Calculations on triclinic SrCuHg2F8 (P-1, #2) with DFT-r2SCAN yield a density of states effective mass for electrons of 0.42 m0, a NC (300 K) of 6.9e+18 cm⁻³, a separation between the lowest conduction band and the next one of the same spin of 0.46 eV, a spin splitting between the conduction band edges of 0.12 eV, a hole effective mass mp* of 18 m0 and a hole DOS mass mdh of 11 m0. Calculations on cubic K2AcIO6 (Fm-3m, #225) with r2SCAN+SOC yield a r2SCAN band gap with spin-orbit coupling of 3.43 eV.